| compound | space group | system | functional | remark | result |
|---|---|---|---|---|---|
| Si(111), with one H on each top Si atom | - | band of the symmetric Si-C stretch of CH3 bonded to Si (mixed with the bend of SiH bonded to three Si; one mode per cell) at the reacting site after the step Si-H* + SiMe3(NMe2) → Si-SiMe3* + HNMe2, 1.2 nm² cell | rev-vdW-DF2 | not checked against measurements; the product may have lower forms | per-cell infrared absorption intensity for light polarized normal to the surface 0.6 km/mol |
| aqueous [Co(SO4)2(H2O)4]⁻ | - | octahedral, singlet, ligand bound by 2 sulfuryl O; ligand, in any protonation state: sulfate | B3LYP-D4/C-PCM with no outer waters | - | Co–sulfuryl O bond length 1.914 Å; r_min(Co–O_water) 1.924 Å; longest Co–water bond distance 1.929 Å |
| the first intermediate in the aqueous cleavage of the Si-N bond of Si(OSiH3)(NH2)2-NHSiH3 (a cluster model of silicon oxynitride) by H2PO4⁻ | - | 3 further explicit waters, etchant at 1 mol/L, associative path; at this point: adduct | ωB97M-V/SMD//B3LYP-D4 | - | WBI of the Si–N bond to the leaving group 0.77; intrinsic atomic orbital partial charge on the central silicon atom 1.76 e; leaving-nitrogen IAO charge -1.17 e |
| substitutional Mo on the Ta site 0.6 Å below the N-terminated ε-TaN(10-11) surface | - | - | r²SCAN+rVV10 on rescaled rev-vdW-DF2 geometries | the same calculation in rev-vdW-DF2 missed its lab check on pure metals | substitution energy of Mo for Ta relative to bulk Mo and bulk Ta 1.17 eV; E_segr from a like site at 3.7 Å depth to this site (negative if exothermic) -0.97 eV |
| gas-phase protolysis NbH3Cp2 + HCOOH → NbH3(HCOO)Cp + CpH | - | - | ωB97X-D3(BJ) | - | ΔS‡ (298 K, 1 bar, singlet path, vs. separated reactants) -149.1 J/(mol K); ZPE(TS) − ΣZPE(isolated reactants) for the singlet path -12.6 kJ mol⁻¹ |
| bare ZrN(100) | - | ordered monolayer of the carboxylic acid C13H26O2 (R-COOH → RCOO* + ½ H2, R = dodecyl), 4.77 molecules per nm², 1 per cell | BEEF-vdW on rev-vdW-DF2 geometries | not checked against measurements | per-molecule reaction energy ΔE_r (from the uncoated surface and gaseous reactant, ΔE_r < 0 favorable) -3.54 eV; bare-surface work function Φ_0 2.72 eV |
| Pt2(CO)2Cl4(cr) | - | molecular solid, space group: P42/m, formula units per primitive cell: 2 | r²SCAN-D4//rev-vdW-DF2 | the same calculation in rev-vdW-DF2 missed its lab check on differences between like compounds; melting and decomposition are ignored; this method overstates metal-organics' vapor pressures, on average over tenfold | log10 vapour pressure (Pa) at -25 °C 0.5; log10 vapour pressure (Pa) at 25 °C 3.1; log10 vapour pressure (Pa) at 75 °C 5.0; equilibrium sublimation temperature at p = 1 Torr 277 K |
| α-cristobalite SiO2(101) slab bearing 4.9 single silanols (≡Si-OH) per square nanometer of surface | - | band of the Si-O stretch of O bonded to Al and Si (mixed with the Al-O stretch of O bonded to Al and Si; one mode per cell) at the reacting site after the step O-SiMe3* + AlMe3 → O-AlMe2* + SiMe4 (earlier: SiMe3(NMe2) binds at O-H and loses NMe2 as HNMe2), A_cell = 1.6 nm² | DFT (PBEsol) | the product may have lower forms | average length of the stretching bonds 1.596 Å |
| adsorbate-free GaN(10-10) | - | ordered monolayer of the thiol C12H10S (R-SH → RS* + H*, R = biphenyl-4-yl, H* on a surface anion), packing density 4.06 molecules/nm², 2 per supercell | BEEF-vdW on rev-vdW-DF2 geometries | not checked against measurements | per-molecule reaction energy ΔE_r (from the uncoated surface and gaseous reactant, ΔE_r < 0 favorable) -2.90 eV |
| surface-fluorinated (-111)-oriented monoclinic HfO2 (fluorine areal density 18.3 nm⁻²) | - | C atom (bonded to 3 H and Si; one of 3 alike) of intact adsorbed SiHMe3, surface coverage 0.76 nm⁻² | r²SCAN on r²SCAN+rVV10 geometries | the surface is metastable, as it has a lower form; a bond of the surface opens | Bader effective charge of carbon in the ground state -0.81 e; final-state partial charge on C from Bader analysis, including the charge of the core hole -1.42 e; extra electrons in the adsorbate's Bader volumes with the core hole relative to the ground state (overestimate of charge transfer) 0.08 |
| fluorinated α-Al2O3(0001), with 10.2 F per nm² | - | reaction Al* + F* + Al(CH3)3(g) → Al(CH3)* + AlF(CH3)2(g) at a top Al atom (originally bonded to 3 F and 3 O), in a rebuilt form of the surface, 1.37 nm² cell | r²SCAN+rVV10 | not checked against measurements; a state may be metastable; the surface has many rebuilt forms, and lower ones may exist | reaction energy of ligand uptake -0.12 eV |
| single Zr atom adsorbed on Ir(100) | - | - | transition-state theory on PBEsol with r²SCAN+rVV10's prefactor | the same calculation in r2SCAN+rVV10 missed its lab check on barriers | hop frequency per pathway in the easiest direction at 25 °C 1.1e-06 s⁻¹; hop frequency per pathway in the easiest direction at 100 °C 0.0053 s⁻¹; hop frequency per pathway in the easiest direction at 250 °C 86 s⁻¹; hop frequency per pathway in the easiest direction at 400 °C 19000 s⁻¹ |
| cubic TiN | Fm-3m, #225 | Nb_i migration | r2SCAN meta-GGA | not checked against measurements; a lower path may be missing | migration barrier in all three dimensions 1.96 eV; dissolution energy of Nb at the rate-limiting saddle point (reference: bulk niobium) 12.36 eV |
| AlAs (F-43m) with Si on 6.25% of the As sites (1.4×10²¹ cm⁻³) | - | periodic array of neutral dopants, at the undoped r2SCAN lattice, no spin-orbit coupling | TASK on r²SCAN geometries | not checked against measurements | doping-induced shift of the lowest level of the split conduction band edge 0.018 eV; unfolding weight of the lowest-energy CBM sublevel 67 %; shift with doping of the next-to-lowest level of the split conduction band minimum (CBM) 0.149 eV; spectral weight of the second-lowest level formed by splitting of the conduction band edge E_c 33 % |
| wet-etch step in which aqueous F⁻ breaks the Sn-O bond of the SnO2 cluster model Sn(OH)3-OSn(OH)3 | - | 4 added explicit waters, c(etchant) = 1 mol/L, via initial addition of the new group to the metal | r²SCAN-D4/SMD//B3LYP-D4 | this method missed its lab check; includes the metal's uptake of water; the metal may hold too few waters; forms with a further bridge, which can be much lower, were left out | Gibbs free energy of the reactant complex relative to the separated reactants at 25 °C -114.6 kJ mol⁻¹; Gibbs free energy of the first transition state (Sn-F bond formation) relative to the separated reactants at 25 °C -83.8 kJ mol⁻¹; G(intermediate) − G(separated reactants) at 25 °C (bond intact, new non-aqua ligand on the metal) -149.4 kJ mol⁻¹; ΔG‡(TS2) with respect to the separated reactants for Sn–O bond scission at 25 °C -93.3 kJ mol⁻¹; Gibbs free energy of the product complex relative to the separated reactants at 25 °C -126.3 kJ mol⁻¹ |
| rutile (TiO2) | - | molybdenum incorporated on the titanium sublattice (Mo_Ti), M_tot = 2 μ_B at q = 0, M_tot = 3 μ_B at q = -1, metastable state at q = 0 | HSE06 hybrid DFT | depends on the cell's size | mass-weighted displacement ΔQ between charge states 0 and -1 2.40 amu^½ Å; maximum atomic displacement between charge states 0 and -1 0.11 Å |